DFT results

[DFT-LDA] HgCPN (P21/m): mh* (harmonic average over directions) = 0.811 m0